DFT results

Ca6P3N (space group R-3, #148) was studied in r2SCAN+rVV10 shifted to the HSE06 gap, where its calculated onset energy in excess of the band gap E_g equals 0.26 eV, its direct optical absorption onset E_onset at 10 μm⁻¹ equals 2.67 eV, its α_dir(589 nm) equals 0.00 per μm and its ideal solar cell efficiency for a 0.5 μm thick absorber with direct absorption only equals 14.2 %.

Within r2SCAN+U shifted to the HSE06 gap, Co7Na4O14 (space group P-6, #174) is found to have a calculated onset energy in excess of the band gap E_g of 0.16 eV, a direct optical absorption onset E_onset at 10 μm⁻¹ of 2.69 eV, an α_dir(589 nm) of 0.00 per μm and an ideal solar cell efficiency for a 0.5 μm thick absorber with direct absorption only of 12.3 %.

Within r2SCAN shifted to the HSE06 gap + spin-orbit coupling, BiSbTe3 (space group P21/m) is found to have a calculated onset energy in excess of the band gap E_g of 0.16 eV, a direct optical absorption onset E_onset at 10 μm⁻¹ of 0.75 eV, an α_dir(589 nm) of 65 per μm and an ideal solar cell efficiency for a 0.5 μm thick absorber with direct absorption only of 8.2 %.

Within r2SCAN shifted to the HSE06 gap, Ag2BaGeS4 (space group I-42m, #121) is found to have a calculated onset energy in excess of the band gap E_g of 1.23 eV, a direct optical absorption onset E_onset at 10 μm⁻¹ of 3.33 eV, an α_dir(589 nm) of 0.00 per μm and an ideal solar cell efficiency for a 0.5 μm thick absorber with direct absorption only of 3.3 %.

Within r2SCAN shifted to the HSE06 gap, IrSnTe (space group P2_1, #4) is found to have a calculated onset energy in excess of the band gap E_g of 0.30 eV, a direct optical absorption onset E_onset at 10 μm⁻¹ of 1.39 eV, an α_dir(589 nm) of 33 per μm and an ideal solar cell efficiency for a 0.5 μm thick absorber with direct absorption only of 22.5 %.

Within r2SCAN+rVV10 shifted to the HSE06 gap, EuMg2Sb2 (space group P-3m1) is found to have a calculated onset energy in excess of the band gap E_g of 0.72 eV, a direct optical absorption onset E_onset at 10 μm⁻¹ of 1.75 eV, an α_dir(589 nm) of 9.6 per μm and an ideal solar cell efficiency for a 0.5 μm thick absorber with direct absorption only of 14.0 %.

HgZrSe2 (space group R-3m) was studied in r2SCAN+rVV10 shifted to the HSE06 gap, where its calculated onset energy in excess of the band gap E_g equals 0.01 eV, its direct optical absorption onset E_onset at 10 μm⁻¹ equals 1.57 eV, its α_dir(589 nm) equals 33 per μm and its ideal solar cell efficiency for a 0.5 μm thick absorber with direct absorption only equals 17.4 %.

Cu2B2SeS3 (space group C2) was studied in r2SCAN shifted to the HSE06 gap, where its calculated onset energy in excess of the band gap E_g equals 0.63 eV, its direct optical absorption onset E_onset at 10 μm⁻¹ equals 3.74 eV, its α_dir(589 nm) equals 0.00 per μm and its ideal solar cell efficiency for a 0.5 μm thick absorber with direct absorption only equals 2.5 %.

RuEuCa2O6 (space group Pc, #7) was studied in r2SCAN shifted to the HSE06 gap, where its calculated onset energy in excess of the band gap E_g equals 0.02 eV, its direct optical absorption onset E_onset at 10 μm⁻¹ equals 2.50 eV, its α_dir(589 nm) equals 0.00 per μm and its ideal solar cell efficiency for a 0.5 μm thick absorber with direct absorption only equals 12.2 %.

Within r2SCAN+rVV10 shifted to the HSE06 gap, C12H9I2N3Pb (space group Cc, #9) is found to have a calculated onset energy in excess of the band gap E_g of 0.15 eV, a direct optical absorption onset E_onset at 10 μm⁻¹ of 2.70 eV, an α_dir(589 nm) of 0.00 per μm and an ideal solar cell efficiency for a 0.5 μm thick absorber with direct absorption only of 11.1 %.

Within r2SCAN shifted to the HSE06 gap, HgAg2Li2F6 (space group C2/m, #12) is found to have a calculated onset energy in excess of the band gap E_g of 0.69 eV, a direct optical absorption onset E_onset at 10 μm⁻¹ of 4.42 eV, an α_dir(589 nm) of 0.00 per μm and an ideal solar cell efficiency for a 0.5 μm thick absorber with direct absorption only of 4.0 %.

YMnInTe3 (space group Pnma) was studied in r2SCAN+rVV10 shifted to the HSE06 gap, where its calculated onset energy in excess of the band gap E_g equals 0.18 eV, its direct optical absorption onset E_onset at 10 μm⁻¹ equals 2.24 eV, its α_dir(589 nm) equals 4.9 per μm and its ideal solar cell efficiency for a 0.5 μm thick absorber with direct absorption only equals 25.0 %.